First-principles data

Compound	Symmetry	Case	Theory	Remark	Quadrupole coupling eQVzz/h of ⁹¹Zr [MHz]	Field-gradient asymmetry η
monoclinic ZrO$_{2}$	P2$_{1}$/c, no. 14	Zr$_{\mathrm{i}}$ defect, charge +3, spin 1/2, about C1 symmetry, nucleus: Zr with 7 O at 2.03 to 2.38 Å and 1 Zr at 2.57 Å, part of the defect and with the most spin	hybrid DFT (HSE06)	not checked against measurements	-72.2	0.19